DFT results

We ran r2SCAN + spin-orbit coupling on AgAlCl4 (silver tetrachloroaluminate) (I-4, No. 82) and found that its energy separation of the spin-split valence bands is 29 meV, its coefficient α of the SOC-induced valence-band spin splitting is 0.18 eV Å and its spin-orbit-induced spin splitting in the conduction band is 0.00 meV.

We ran r2SCAN + spin-orbit coupling on Ag2SSe2Sn (Cmc21, No. 36) and found that its energy separation of the spin-split valence bands is 10 meV, its coefficient α of the SOC-induced valence-band spin splitting is 0.06 eV Å, its spin-orbit-induced spin splitting in the conduction band is 5 meV and its coefficient α of the linear-in-k spin splitting in the conduction band is 0.44 eV Å.

When Y2Bi4S9 (P-3c1) is calculated with r2SCAN + spin-orbit coupling, the energy separation of the spin-split valence bands is 0.00 meV, the coefficient α of the SOC-induced valence-band spin splitting is 0.00 eV Å, the spin-orbit-induced spin splitting in the conduction band is 0.00 meV and the coefficient α of the linear-in-k spin splitting in the conduction band is 0.00 eV Å.

When N4SrTa2 (Cmcm, No. 63) is calculated with r2SCAN + spin-orbit coupling, the energy separation of the spin-split valence bands is 0.00 meV, the coefficient α of the SOC-induced valence-band spin splitting is 0.00 eV Å, the spin-orbit-induced spin splitting in the conduction band is 0.00 meV and the coefficient α of the linear-in-k spin splitting in the conduction band is 0.00 eV Å.

We ran r2SCAN + spin-orbit coupling on CaNa2O12P4 (P4/nbm, No. 125) and found that its energy separation of the spin-split valence bands is 0.00 meV, its coefficient α of the SOC-induced valence-band spin splitting is 0.00 eV Å, its spin-orbit-induced spin splitting in the conduction band is 0.00 meV and its coefficient α of the linear-in-k spin splitting in the conduction band is 0.00 eV Å.

We ran r2SCAN + spin-orbit coupling on K2Li2CeS4 (C2/m) and found that its energy separation of the spin-split valence bands is 0.00 meV, its coefficient α of the SOC-induced valence-band spin splitting is 0.00 eV Å, its spin-orbit-induced spin splitting in the conduction band is 0.00 meV and its coefficient α of the linear-in-k spin splitting in the conduction band is 0.00 eV Å.

We ran r2SCAN + spin-orbit coupling on LaZnInSe3 (Pnma) and found that its energy separation of the spin-split valence bands is 0.00 meV, its coefficient α of the SOC-induced valence-band spin splitting is 0.00 eV Å, its spin-orbit-induced spin splitting in the conduction band is 0.00 meV and its coefficient α of the linear-in-k spin splitting in the conduction band is 0.00 eV Å.

We ran r2SCAN + spin-orbit coupling on GaTeBr (Cmc21) and found that its energy separation of the spin-split valence bands is 42 meV, its coefficient α of the SOC-induced valence-band spin splitting is 0.99 eV Å and its spin-orbit-induced spin splitting in the conduction band is 33 meV.

We ran r2SCAN + spin-orbit coupling on Li4TiSnO6 (C2) and found that its energy separation of the spin-split valence bands is 4 meV and its spin-orbit-induced spin splitting in the conduction band is 0.00 meV.

We ran r2SCAN + spin-orbit coupling on C11H13NO3S (P-1, No. 2) and found that its energy separation of the spin-split valence bands is 0.00 meV, its coefficient α of the SOC-induced valence-band spin splitting is 0.00 eV Å, its spin-orbit-induced spin splitting in the conduction band is 0.00 meV and its coefficient α of the linear-in-k spin splitting in the conduction band is 0.00 eV Å.

We ran r2SCAN + spin-orbit coupling on Cu2MgSnS4 (copper magnesium tin sulfide) (I-42m, No. 121) and found that its energy separation of the spin-split valence bands is 1 meV, its coefficient α of the SOC-induced valence-band spin splitting is 0.10 eV Å, its spin-orbit-induced spin splitting in the conduction band is 0.00 meV and its coefficient α of the linear-in-k spin splitting in the conduction band is 0.11 eV Å.

When CeLi2MgSe4 (P2/m, No. 10) is calculated with r2SCAN + spin-orbit coupling, the energy separation of the spin-split valence bands is 0.00 meV, the coefficient α of the SOC-induced valence-band spin splitting is 0.00 eV Å, the spin-orbit-induced spin splitting in the conduction band is 0.00 meV and the coefficient α of the linear-in-k spin splitting in the conduction band is 0.00 eV Å.

We ran r2SCAN + spin-orbit coupling on antiperovskite BiNSr3 and found that its energy separation of the spin-split valence bands is 0.00 meV, its coefficient α of the SOC-induced valence-band spin splitting is 0.00 eV Å, its spin-orbit-induced spin splitting in the conduction band is 0.00 meV and its coefficient α of the linear-in-k spin splitting in the conduction band is 0.00 eV Å.

We ran r2SCAN + spin-orbit coupling on As2BaO8Zn2 (R-3, No. 148) and found that its energy separation of the spin-split valence bands is 0.00 meV, its coefficient α of the SOC-induced valence-band spin splitting is 0.00 eV Å, its spin-orbit-induced spin splitting in the conduction band is 0.00 meV and its coefficient α of the linear-in-k spin splitting in the conduction band is 0.00 eV Å.

We ran r2SCAN + spin-orbit coupling on Tl2BiCuCl6 (I4mm) and found that its energy separation of the spin-split valence bands is 0.00 meV, its spin-orbit-induced spin splitting in the conduction band is 0.00 meV and its coefficient α of the linear-in-k spin splitting in the conduction band is 0.15 eV Å.

When Br6IrTl (C2/m, No. 12) is calculated with r2SCAN + spin-orbit coupling, the energy separation of the spin-split valence bands is 0.00 meV, the coefficient α of the SOC-induced valence-band spin splitting is 0.00 eV Å, the spin-orbit-induced spin splitting in the conduction band is 0.00 meV and the coefficient α of the linear-in-k spin splitting in the conduction band is 0.00 eV Å.

We ran r2SCAN + spin-orbit coupling on KSnIO6 (P312) and found that its energy separation of the spin-split valence bands is 7 meV and its spin-orbit-induced spin splitting in the conduction band is 0.00 meV.

When MoN3Na3 (Cc, No. 9) is calculated with r2SCAN + spin-orbit coupling, the energy separation of the spin-split valence bands is 0.00 meV and the spin-orbit-induced spin splitting in the conduction band is 0.00 meV.

We ran r2SCAN + spin-orbit coupling on LaMg2N4V (Pmn21, No. 31) and found that its energy separation of the spin-split valence bands is 0.00 meV and its spin-orbit-induced spin splitting in the conduction band is 9 meV.

When ilmenite-type lithium niobate (R-3, No. 148) is calculated with r2SCAN + spin-orbit coupling, the energy separation of the spin-split valence bands is 0.00 meV, the coefficient α of the SOC-induced valence-band spin splitting is 0.00 eV Å, the spin-orbit-induced spin splitting in the conduction band is 0.00 meV and the coefficient α of the linear-in-k spin splitting in the conduction band is 0.00 eV Å.

When C16H19BrO3S (P-1, No. 2) is calculated with r2SCAN + spin-orbit coupling, the energy separation of the spin-split valence bands is 0.00 meV, the coefficient α of the SOC-induced valence-band spin splitting is 0.00 eV Å, the spin-orbit-induced spin splitting in the conduction band is 0.00 meV and the coefficient α of the linear-in-k spin splitting in the conduction band is 0.00 eV Å.

When YCuSe2 (Pnma) is calculated with r2SCAN + spin-orbit coupling, the energy separation of the spin-split valence bands is 0.00 meV, the coefficient α of the SOC-induced valence-band spin splitting is 0.00 eV Å, the spin-orbit-induced spin splitting in the conduction band is 0.00 meV and the coefficient α of the linear-in-k spin splitting in the conduction band is 0.00 eV Å.

We ran r2SCAN + spin-orbit coupling on ZnWO4 (P21/c) and found that its energy separation of the spin-split valence bands is 0.00 meV, its coefficient α of the SOC-induced valence-band spin splitting is 0.00 eV Å, its spin-orbit-induced spin splitting in the conduction band is 0.00 meV and its coefficient α of the linear-in-k spin splitting in the conduction band is 0.00 eV Å.

We ran r2SCAN + spin-orbit coupling on AuHRb (Cmmm, No. 65) and found that its energy separation of the spin-split valence bands is 0.00 meV, its coefficient α of the SOC-induced valence-band spin splitting is 0.00 eV Å, its spin-orbit-induced spin splitting in the conduction band is 0.00 meV and its coefficient α of the linear-in-k spin splitting in the conduction band is 0.00 eV Å.

We ran r2SCAN + spin-orbit coupling on Cl4CuGaTe4 (P21/c, No. 14) and found that its energy separation of the spin-split valence bands is 0.00 meV, its coefficient α of the SOC-induced valence-band spin splitting is 0.00 eV Å, its spin-orbit-induced spin splitting in the conduction band is 0.00 meV and its coefficient α of the linear-in-k spin splitting in the conduction band is 0.00 eV Å.

When Cs2I4Se (I4/mmm, No. 139) is calculated with r2SCAN + spin-orbit coupling, the energy separation of the spin-split valence bands is 0.00 meV, the coefficient α of the SOC-induced valence-band spin splitting is 0.00 eV Å, the spin-orbit-induced spin splitting in the conduction band is 0.00 meV and the coefficient α of the linear-in-k spin splitting in the conduction band is 0.00 eV Å.

When RaSrMgWO6 (F-43m) is calculated with r2SCAN + spin-orbit coupling, the energy separation of the spin-split valence bands is 0.00 meV and the spin-orbit-induced spin splitting in the conduction band is 0.00 meV.

We ran r2SCAN + spin-orbit coupling on Fr2GeP2 (Ibam, No. 72) and found that its energy separation of the spin-split valence bands is 0.00 meV, its coefficient α of the SOC-induced valence-band spin splitting is 0.00 eV Å, its spin-orbit-induced spin splitting in the conduction band is 0.00 meV and its coefficient α of the linear-in-k spin splitting in the conduction band is 0.00 eV Å.

When GePZn (C2/m, No. 12) is calculated with r2SCAN + spin-orbit coupling, the energy separation of the spin-split valence bands is 0.00 meV, the coefficient α of the SOC-induced valence-band spin splitting is 0.00 eV Å, the spin-orbit-induced spin splitting in the conduction band is 0.00 meV and the coefficient α of the linear-in-k spin splitting in the conduction band is 0.00 eV Å.

We ran r2SCAN + spin-orbit coupling on GaMgO4Tl (R3m, No. 160) and found that its energy separation of the spin-split valence bands is 1 meV, its coefficient α of the SOC-induced valence-band spin splitting is 0.07 eV Å, its spin-orbit-induced spin splitting in the conduction band is 0.00 meV and its coefficient α of the linear-in-k spin splitting in the conduction band is 0.05 eV Å.

When As2Cl9Cs2Rb (P-3m1, No. 164) is calculated with r2SCAN + spin-orbit coupling, the energy separation of the spin-split valence bands is 0.00 meV, the coefficient α of the SOC-induced valence-band spin splitting is 0.00 eV Å, the spin-orbit-induced spin splitting in the conduction band is 0.00 meV and the coefficient α of the linear-in-k spin splitting in the conduction band is 0.00 eV Å.

When C2H8BrN (C2/c, No. 15) is calculated with r2SCAN + spin-orbit coupling, the energy separation of the spin-split valence bands is 0.00 meV, the coefficient α of the SOC-induced valence-band spin splitting is 0.00 eV Å, the spin-orbit-induced spin splitting in the conduction band is 0.00 meV and the coefficient α of the linear-in-k spin splitting in the conduction band is 0.00 eV Å.